Compound & Symmetry & Case & Theory & Remark & Surface energy [J/m²] \\
\hline
NdVGe₃ & P6₃/mmc & (303̄1) slab & DFT-r2SCAN & - & 1.24 \\
SrAl2O4 & P21/c & (10-1) surface & DFT-r2SCAN & perhaps lowered by a distortion & 1.45 \\
Mg₆Se₅S & C2/m & (101̄) slab & DFT-r2SCAN & - & 0.40 \\
Y₁₅Ag₁₆BiSe₃₂ & P1 & (11̄0) slab & DFT-r2SCAN & perhaps lowered by a distortion & 0.55 \\
Ti₄Ta₂Nb₅ & P1̄ & (131) slab & DFT-r2SCAN & - & 2.18 \\
Ti3Zn3O & Fd-3m & (110) surface & r2SCAN+rVV10 & - & 2.14 \\
HoRh₄Si₂ & Pnma & (102) slab & DFT-r2SCAN & - & 1.89 \\
Nd₂Nb₃Si₄ & Pnma & (001) slab & DFT-r2SCAN & - & 1.79 \\
Ti₃Ni₄Zn & R3̄m & (011̄5) slab, spin polarization neglected & DFT-r2SCAN & - & 2.03 \\
Tl₂CdGeTe₄ & I4̄2m & (310) slab & r2SCAN+rVV10 & - & 0.38 \\
Ti6N & P-31c & (2-1-12) surface & DFT-r2SCAN & - & 2.14 \\
Pd5Sn2 & Ibam & (110) surface & DFT-r2SCAN & - & 1.12 \\
quadruple perovskite CaCu₃Ru₄O₁₂ & - & (211) slab & DFT-r2SCAN & - & 1.52 \\
ZnAl₁₀O₁₆ & R3m & (112̄0) slab & DFT-r2SCAN & - & 1.88 \\
La₂Al₄O₉ & Pbam & (121) slab & DFT-r2SCAN & - & 1.18 \\
marcasite-type OsTe₂ & - & (110) slab & DFT-r2SCAN & - & 1.21 \\